aluminium arsenide, (110) surface plane, 12.1 Å thick; PBE0@PBE; computed smallest valence-to-conduction band gap at the same k-point 2.926 eV; vs experimental value: bulk AlAs (F-43m): smallest direct gap 3.01 eV (300 K)
Mo1 P2 V1 (space group P-3m1, no. 164); PET-MAD-S 1.6 (machine-learned potential); bulk modulus B_0 201 GPa
FeCoSi (space group P-62m), neutral Fe-on-Co antisite, 27-atom cell, from the pure elements; DFT (PBEsol); defect formation energy 0.21 eV
Al2 Ba1 Sr1 (space group Cmcm, no. 63), (100) surface plane, 9.0 Å thick; mBEEF (remark: doubtful: it includes the strain energy of another functional's geometry); surface formation energy 0.67 J/m²